compound, space group, case, functional, remark, "relaxation energy (charge +4, from the geometry of charge +3) [eV]", "Huang Rhys factor (charge +4, from the geometry of charge +3)", "effective phonon energy (charge +4, along the +4/+3 configuration coordinate) [meV]", "relaxation energy (charge +3, from the geometry of charge +4) [eV]", "Huang Rhys factor (charge +3, from the geometry of charge +4)", "effective phonon energy (charge +3, along the +4/+3 configuration coordinate) [meV]"
monoclinic HfO2, P21/c, "C interstitial defect, net spin 0 μB at charge +4 and 1 μB at charge +3, in a metastable form at charge +4", DFT (r2SCAN), one charge is never the lowest (negative U); such values missed their lab check, 2.03, 49, 38, 1.91, 39, 45